{"compound": "Mn2Co3Ge", "space_group": "P-3m1, no. 164", "system": "aluminum-on-germanium substitution, 1/6 substitution", "method": "DFT-PBEsol", "substitution energy [eV]": -0.41}
{"compound": "CaPdNi3B", "space_group": "P6/mmm, no. 191", "system": "aluminum-on-boron substitution, 1/6 substitution", "method": "DFT-PBEsol", "substitution energy [eV]": 1.51}
{"compound": "L12 AuCu3", "space_group": "Pm-3m", "system": "As substituting for Cu, 1 in 24", "method": "DFT-r2SCAN", "substitution energy [eV]": 0.78}
{"compound": "Hg2Zn3S4Se", "space_group": "Cm, no. 8", "system": "chlorine-on-sulfur substitution (site 3 of 4), 1/20 substitution", "method": "DFT-PBEsol", "substitution energy [eV]": 0.35}
{"compound": "Hf2TaS4Se2", "space_group": "P-3m1, no. 164", "system": "bismuth-on-sulfur substitution (site 2 of 2), 1/16 substitution", "method": "PET-OMat-S (machine-learned potential)", "remark": "doubtful: it includes the strain energy of another functional's geometry", "substitution energy [eV]": 3.22}
{"compound": "MgHfZrZn", "space_group": "P4mm, no. 99", "system": "tantalum-on-hafnium substitution, 1/8 substitution", "method": "DFT-HSE06", "substitution energy [eV]": 0.88}
{"compound": "K2WO3S", "space_group": "P-1, no. 2", "system": "antimony-on-sulfur substitution, 1/4 substitution", "method": "WC", "remark": "doubtful: it includes the strain energy of another functional's geometry", "substitution energy [eV]": 3.64}
{"compound": "BaAuSn", "space_group": "P6_3/mmc, no. 194", "system": "lead-on-tin substitution, 1/8 substitution", "method": "DFT-r2SCAN", "substitution energy [eV]": 0.29}